Simulation summary

At the r2SCAN level, fluorine interstitial (F_i) in a-In-Ga-Zn-O with In:Ga:Zn = 1:1:2 (at a site where it rests at charge -1 as a fluoride ion, with F bonded to In at 2.15 Å, In at 2.19 Å, Zn at 2.20 Å, In at 2.28 Å, Fermi level at the conduction band minimum, against ½F2) (remark: a learned potential made the glass; not checked against measurements; one site in one model) shows a formation energy of the defect in the -1 charge state of -2.68 eV.

At the DD-PBE0 level, one added water molecule (whole or as two hydroxyls) in amorphous InGaZnO4 of low density (5.24 g/cm³) (at a site beside a void where it rests at charge 0 as two hydroxyls, with O bonded to Ga at 1.97 Å, Zn at 2.06 Å, In at 2.42 Å, and O bonded to Ga at 1.96 Å, Ga at 1.98 Å, Fermi level at the conduction band minimum, against water vapour) (remark: a learned potential made the glass; not checked against measurements, and a related check on crystals missed; without dispersion; one site in one model) shows a formation energy of the defect in the 0 charge state of -1.20 eV.

According to HSE06, nitrogen substituting for oxygen in amorphous indium gallium zinc oxide (In:Ga:Zn = 1:3:2) (O site, pre-defect bonds 1.86/1.89 Å to Ga and 2.19 Å to In, E_F = E_C, vs. ½N2 and ½O2) (remark: a learned potential made the glass; not checked against measurements, and a related check on crystals missed; one site in one model; includes a lasting rearrangement of the glass) has a formation energy of the defect in the +1 charge state of 5.91 eV.

According to rev-vdW-DF2, CH2C(C)CH2(ads) on β-Mo2N(001) (Mo/N-term.) (remark: this method missed its lab check) has a formation energy referenced to gas-phase CH4 and H2 of 2.60 eV.

According to HSE06 (relaxed in HSE06), N on O's site in amorphous Ga2O3 (at an O site originally bonded to Ga at 1.83 Å, Ga at 1.93 Å, Ga at 1.95 Å, Fermi level at the conduction band minimum, against ½N2 and ½O2) (remark: a learned potential made the glass; not checked against measurements, and a related check on crystals missed; one site in one model) has a formation energy of the defect in the +1 charge state of 6.14 eV, a formation energy of the defect in the 0 charge state of 4.72 eV and a formation energy of the defect in the -1 charge state of 2.86 eV.

At the rev-vdW-DF2 level, chain-C6 adsorbed on Si-terminated Mo3Si(110) (chain-C6: a chain of bare carbon atoms) (remark: this method missed its lab check) shows a formation energy referenced to gas-phase CH4 and H2 of 10.22 eV.

According to RPBE//rev-vdW-DF2, the Nb(N(CH3)2)2 adsorbate on the Si-terminated NbSi2(10-12) slab (remark: the same calculation in rev-vdW-DF2 missed its lab check) has a formation energy referenced to solid Nb and gas-phase CH4, NH3 and H2 of 3.38 eV.

At the RPBE//rev-vdW-DF2 level, PH2 on the silicon-terminated IrSi(011) surface, Miller index referred to axes b < a < c (remark: the same calculation in rev-vdW-DF2 missed its lab check) shows a formation energy referenced to gas-phase PH3 and H2 of -0.97 eV.

At the optB88-vdW//rev-vdW-DF2 level, Ir(C2H4)F5(ads) on IrAl(110) with Al/Ir termination (remark: the same calculation in rev-vdW-DF2 missed its lab check; some starts fell apart, so it may be short-lived) shows a formation energy referenced to solid Ir and gas-phase CH4, HF and H2 of 1.80 eV.

At the RPBE//rev-vdW-DF2 level, adsorbed CH3CH2CH2C on Al-terminated RuAl(100) (remark: the same calculation in rev-vdW-DF2 missed its lab check) shows a formation energy referenced to gas-phase CH4 and H2 of 4.90 eV.

At the optB88-vdW//rev-vdW-DF2 level, SiH2I adsorbed on Si-terminated MnP-type RhSi(011) (axes b < a < c) (remark: the same calculation in rev-vdW-DF2 missed its lab check) shows a reaction energy to form it from the gases SiH4, HI and H2 of -2.23 eV.

According to optB88-vdW//rev-vdW-DF2, CC(C)CHCHCC adsorbed on Ru(10-15) (remark: the same calculation in rev-vdW-DF2 missed its lab check) has a formation energy referenced to gas-phase CH4 and H2 of 7.31 eV.

According to DD-PBE0, self-trapped holes (a peroxide at charge +2) in amorphous In-Ga-Zn oxide (In:Ga:Zn = 2:1:3) (mean over sites at the top of the valence band, Fermi level at the conduction band minimum, against the perfect film) (remark: a learned potential made the glass; not checked against measurements, and a related check on crystals missed) has a formation energy of the defect in the +2 charge state of 3.56 eV.

At the r2SCAN level, oxygen vacancy (V_O) in amorphous indium zinc oxide with In:Zn = 1:1 (averaged over sites, E_F = CBM, ½O2 reference) (remark: a learned potential made the glass; not checked against measurements; some of its traps are shallow in r2SCAN, and may ionise in a larger cell) shows a formation energy of the defect in the 0 charge state of 3.36 eV.

At the RPBE//rev-vdW-DF2 level, adsorbed SiC on Si-terminated NiSi2(111) (remark: the same calculation in rev-vdW-DF2 missed its lab check) shows a reaction energy to form it from the gases CH4, SiH4 and H2 of 3.34 eV.

According to RPBE//rev-vdW-DF2, Co(cyclo[C(CHCH3)CHCHCHCH]) adsorbed on Si-terminated CoSi2(111) (remark: the same calculation in rev-vdW-DF2 missed its lab check) has an E_form (ref. Co(s), CH4(g), H2(g)) of 7.48 eV.

At the optB88-vdW//rev-vdW-DF2 level, Ti(NH3)I2(ads) on TiN(100) with N/Ti termination (remark: the same calculation in rev-vdW-DF2 missed its lab check) shows a formation energy referenced to solid Ti and gas-phase HI, NH3 and H2 of -4.86 eV.

According to r2SCAN, hydrogen interstitial (H_i) in a-In-Ga-Zn-O with In:Ga:Zn = 3:1:1 (averaged over sites, E_F = CBM, ½H2 reference) (remark: a learned potential made the glass; not checked against measurements) has a formation energy of the defect in the +1 charge state of -1.10 eV and a ΔE_f for q = -1, considering only hydridic H for q = -1 of 1.49 eV.

At the rev-vdW-DF2 level, Rh adatom bearing a cyclic C(CHCH3)CHCHCHCH ligand on Rh(211) (remark: this method missed its lab check) shows an E_form (ref. Rh(s), CH4(g), H2(g)) of 4.90 eV.

At the HISS level, self-trapped holes (a peroxide at charge +2) in amorphous In-Ga-Zn oxide (In:Ga:Zn = 2:3:1) (on atoms within a few Å of an O site at the top of the valence band, originally bonded to Ga at 1.86 Å, Zn at 1.88 Å, In at 2.06 Å, Fermi level at the conduction band minimum, against the perfect film) (remark: a learned potential made the glass; not checked against measurements, and a related check on crystals missed; one site in one model; includes a lasting rearrangement of the glass) shows a formation energy of the defect in the +2 charge state of 4.73 eV.

At the r²SCAN+rVV10//rev-vdW-DF2 level, SiFI adsorbed on Si-terminated ZrSi2(021) (axes c < a < b) (remark: the same calculation in rev-vdW-DF2 missed its lab check) shows a formation energy ΔE_f with respect to gaseous HF, SiH4, HI and H2 of -3.05 eV.

According to RPBE//rev-vdW-DF2, AlF2 on Al-terminated gamma-TiAl(110) (remark: the same calculation in rev-vdW-DF2 missed its lab check) has an E_form (ref. Al(s), HF(g), H2(g)) of -3.46 eV.

At the optB88-vdW//rev-vdW-DF2 level, BH2 on the (110) surface of tungsten (remark: the same calculation in rev-vdW-DF2 missed its lab check) shows a formation energy referenced to gas-phase BH3 and H2 of -2.46 eV.

According to HSE06 (relaxed in HSE06), an O vacancy with two H inside, in amorphous InGaZnO (cation ratio In:Ga:Zn = 3:1:2) (site average, E_F at the conduction-band edge, referenced to ½O2 and ½H2) (remark: a learned potential made the glass; not checked against measurements) has a formation energy of the defect in the +2 charge state of 2.15 eV and a formation energy of the defect in the 0 charge state of 3.85 eV.

According to HSE06, an O vacancy near the interface of HfO2/SiO2 on Si(110) (0.9 Å into the amorphous HfO2 from interface 2, the first interface of SiO2 with HfO2, at a site bonded to 3 Hf, Fermi level at the VBM of Si, against O2 molecules) (remark: one site in one model; a lower structure may be missing; not checked against measurements) has a formation energy, charge state +2 of 4.77 eV.

At the r²SCAN+rVV10//rev-vdW-DF2 level, CHCHCCHO on the (111) surface of iridium (remark: the same calculation in rev-vdW-DF2 missed its lab check) shows a reaction energy to form it from the gases CH4, H2O and H2 of 4.24 eV.

According to r2SCAN, O vacancy in the vicinity of the a-In3GaZn2O8/a-HfO2 interface (interface 1, depth 1.1 Å into a-HfO2, CN(Hf) = 2, CN(Zn) = 1, Fermi energy at the a-In3GaZn2O8 VBM, molecular O2 as reference) (remark: one site in one model; a lower structure may be missing; not checked against measurements) has a formation energy, charge state +2 of 0.90 eV.

According to RPBE//rev-vdW-DF2, Ni(CH3NC(CH3)NCH2)(Me-amd) adsorbed on Ni-terminated δ-Ni2Si(100) (axes b < a < c) (Me-amd: N,N'-dimethylacetamidinate) (remark: the same calculation in rev-vdW-DF2 missed its lab check) has a formation energy referenced to solid Ni and gas-phase CH4, NH3 and H2 of 10.55 eV.

According to optB88-vdW//rev-vdW-DF2, NiAl(110) slab, Al/Ni-terminated, with adsorbed atomic C (remark: the same calculation in rev-vdW-DF2 missed its lab check) has a formation energy referenced to gas-phase CH4 and H2 of 2.00 eV.

According to HSE06, chlorine substituting for oxygen in amorphous indium zinc oxide with In:Zn = 1:2 (O site with bond lengths of 1.95, 2.03 Å (O–Zn) and 2.12, 2.51 Å (O–In) before defect formation, ε_F at the CBM, μ = ½E(Cl2) and ½E(O2)) (remark: a learned potential made the glass; not checked against measurements; one site in one model; includes a lasting rearrangement of the glass) has a formation energy of the defect in the -1 charge state of 2.48 eV.

At the HISS level, O interstitial in amorphous In-Zn-O (In:Zn = 1:5) (at a site where it rests at charge 0 as a peroxide ion, with O bonded to Zn at 1.99 Å, Zn at 2.01 Å, Zn at 2.30 Å, and O bonded to Zn at 1.96 Å, Zn at 2.05 Å, Fermi level at the conduction band minimum, against ½O2) (remark: a learned potential made the glass; not checked against measurements, and a related check on crystals missed; one site in one model) shows a formation energy of the defect in the 0 charge state of 0.70 eV and a formation energy of the defect in the -2 charge state of -0.81 eV.

At the rev-vdW-DF2 level, boron adatom on boron-precovered molybdenum (321) (23.4 × 10¹⁴ preadsorbed atoms/cm²) (1.11 nm² surface supercell) (remark: this method missed its lab check on clean surfaces; the layer has a lower arrangement that the search missed) shows a formation energy referenced to gas-phase BH3 and H2 of -0.93 eV and a ΔE_ads relative to the clean surface (positive = weaker adsorption) of 0.42 eV.